Calculations on a neutral Cd atom on Ga's site in GaP(001) 2×2 surface under H coverage (one hydrogen bonded to each dimer, in-plane cell area 1.18 nm²) with r2SCAN+rVV10 (remark: this method missed its lab check) yield a segregation energy from the tenth atomic layer to the second atomic layer (negative if favourable) of -0.51 eV, a segregation energy from the tenth atomic layer to the fourth atomic layer (negative if favourable) of -0.42 eV, a segregation energy from the tenth atomic layer to the sixth atomic layer (negative if favourable) of 0.02 eV and a segregation energy from the tenth atomic layer to the eighth atomic layer (negative if favourable) of -0.08 eV.